DFT results

ZnHgCdS3 (Cm), Se on the S site (Se_S) (next to 3 Cd and 1 Hg), site fraction 1/18; HSEsol; calculated largest energy gap near the Fermi level 1.544 eV; calculated highest occupied to lowest unoccupied eigenvalue gap 1.544 eV
rutile tin dioxide (P4_2/mnm), (001)-oriented surface, 6.4 Å thick film; revPBE; ionization potential (IP) 6.50 eV [experiment: SnO2 (P42/mnm): ionisation energy = 7.9 eV]
GeSi3O8 (Cmmm), neutral Ge-on-Si antisite (site 1 of 2), 24-atom cell, from the pure elements; r2SCAN (remark: doubtful); formation energy 3.40 eV
indium nitride, (11-20)-oriented surface, 7.0 Å thick film; rev-vdW-DF2; ionization potential (IP) 5.51 eV
silica (Ima2), N on the O site (N_O) (site 3 of 3), 6.25% N-doped; PBEsol; unit-cell parameter a 9.955 Å; length of lattice vector b 8.568 Å; lattice constant c 5.115 Å; avg. dopant–NN distance (2 neighbors) 1.699 Å; per-atom volume change ΔV/V_0 0.630 %
titanium(III) oxide (R-3c), (0001)-oriented surface, 9.2 Å thick film; PBE; work function Φ 2.97 eV [experiment: Ti2O3 (R-3c): work function = 3.9 eV (single crystal, (10-12) face, UHV cleaved)]
Ge3SiO8 (P2/m), N substituting for O (site 3 of 4), 12.5% N; LDA; net spin magnetisation per cell 1 Bohr magnetons; max. atomic spin moment m_s 0.869 Bohr magnetons
fluorite-type barium chloride, (111)-oriented surface, 12.5 Å thick film; r2SCAN; surface formation energy 0.22 J/m^2
ZnBaAsF (P4/nmm), Al on the Zn site (Al_Zn), 12.5% Al-doped; PBEsol; unit-cell parameter a 4.250 Å; lattice constant c 9.295 Å; avg. dopant–NN distance (4 neighbors) 2.535 Å; per-atom volume change ΔV/V_0 0.586 %
GaInP2 (Pmn2_1), (100)-oriented surface, 4.0 Å thick film; LDA; ionization potential (IP) 5.77 eV
Sn2Si3C2Ge3 (Cm), neutral Sn-site vacancy (V_Sn) (4-fold site), 30-atom supercell, elemental reference states; LDA; formation energy -0.70 eV
ZrHfSe4 (I-4m2), (100)-oriented surface, 10.5 Å thick film; PBE; calculated band-gap energy 0.52 eV
AlSc3N4 (C2/m), (010)-oriented surface, 6.2 Å thick film; HSEsol; calculated band-gap energy 2.15 eV
NbTaAsP (Imm2), (100)-oriented surface, 10.1 Å thick film; PBEsol; density of states within about 0.2 eV of the Fermi energy 0.500 states/eV per atom
WNb4CN4 (P3m1), neutral N-site vacancy (V_N) (site 3 of 4), 40-atom supercell, elemental reference states; r2SCAN; formation energy 3.74 eV
Ga2NAs (P3m1), (11-20) surface, 5.4 Å film; PW91; calculated minimum vertical band gap 1.041 eV
GaLiHf (P-6m2), (11-20)-oriented surface, 11.0 Å thick film; PBE; density of states within about 0.2 eV of the Fermi energy 1.006 states/eV per atom
WTaCN (Pmm2), Nb on the Ta site (Nb_Ta), 25% Nb-doped; LDA; density of states within about 0.4 eV of the Fermi energy 0.111 states/eV per atom
LiAg2 (P-3m1), (0001) surface, 6.8 Å film; PBE+D3; surface formation energy 1.05 J/m^2
GeSi5C5Sn (P3m1); PBEsol; density of states within about 0.4 eV of the Fermi energy 0.141 states/eV per atom
Ba2ZnMoO6 (Fm-3m), (110) surface, 11.6 Å film; PBEsol0; calculated band-gap energy 3.91 eV
NbTa2P3 (P-62m); PBEsol; E_f -1.05 eV per atom
Bi3SbSe2Te4, neutral Te-site vacancy (V_Te) (next to 1 Bi and 2 Sb) in a sheet, supercell size: 20 atoms; HSE06@PBE (remark: doubtful); E_vac − E_CBM 4.59 eV
TeSe5 (P1), neutral Se-site vacancy (V_Se) (site 2 of 5), 30-atom simulation cell, Te-rich chemical potentials; PBEsol; formation energy 0.92 eV
AuLi3S2 (Ibam), (010)-oriented surface, 5.6 Å thick film; HSE06@PBE; ionization potential (IP) 4.78 eV
Ni2AsI (P-6m2); LDA; lowest zone-centre optic mode frequency (negative when imaginary) 91.32 1/cm
Pb3S2Se (P-3m1), In substituting for Pb (next to 6 S), 1 in 12; LDA; calculated highest occupied to lowest unoccupied eigenvalue gap 0.000 eV
ilmenite lithium niobate, H on the O site (H_O), site fraction 1/24; r2SCAN+D3(BJ); net spin magnetisation per cell 1 Bohr magnetons; max. atomic spin moment m_s 0.242 Bohr magnetons
germanium carbide (Imm2), atomically thin sheet, 1 layer thick; vdW-DF-cx (remark: doubtful); work function Φ 5.04 eV
Al5Co2 (C2/m); LDA; E_f -0.38 eV per atom [experiment: Al5Co2 (hexagonal, P63/mmc): formation enthalpy = -70 kcal/mol]
beta-RuP4 (P-1), (010) surface, 13.2 Å film; r2SCAN; E_vac − E_CBM 5.05 eV
Bi4Sb4Se3S3Te6 (Pm); HSE06@PBE; calculated band-gap energy 0.40 eV